HSE06 with spin-orbit coupling predicts that MgGeAs2 (I-42d) has a calculated VBM–CBM gap of 1.45 eV.
r²SCAN gives Sc2Zr3In10Sn5 (F222) a calculated VBM–CBM gap of 0.00 eV.
HSE gives VS (P2/m) a calculated VBM–CBM gap of 0.00 eV.
BEEF-vdW predicts that Pt5Ag3 (R-3m) has a calculated VBM–CBM gap of 0.00 eV.
G0W0 with spin-orbit coupling gives Pb2HfS4 (Pbam) a calculated VBM–CBM gap of 1.82 eV.
HSE gives PS (P2_1/c) a calculated VBM–CBM gap of 3.15 eV.
r²SCAN+rVV10 predicts that K3Al12O4N10 (I-42m) has a calculated VBM–CBM gap of 0.00 eV.
r²SCAN predicts that Mg2CoNiIr2 (Cmcm) has a calculated VBM–CBM gap of 0.00 eV.
HSE predicts that Dy2CF2 (P-3m1) (remark: 4f levels left out) has a calculated VBM–CBM gap of 1.87 eV.
r²SCAN predicts that Zr8GeSi7 (Cm) has a calculated VBM–CBM gap of 0.00 eV.
HSEsol predicts that Al3TeSeS (P1) has a calculated VBM–CBM gap of 2.06 eV.
GGA-PBEsol gives RhIr4 (I4/m) a calculated VBM–CBM gap of 0.00 eV.
r²SCAN gives ZnAlSbTe (R3m) a calculated VBM–CBM gap of 1.62 eV.
HSE gives Cu2CdSiS4 (P-1) a calculated VBM–CBM gap of 2.39 eV. When Cu2CdSiS4 (wurtz-stannite, Pmn21) is measured, the band gap is 2.45 eV (300 K, indirect).
HSE gives X1-Er2SiO5 (remark: 4f levels left out) a calculated VBM–CBM gap of 6.52 eV.
HSE gives Zr2O2SeS (P4mm) a calculated VBM–CBM gap of 1.46 eV.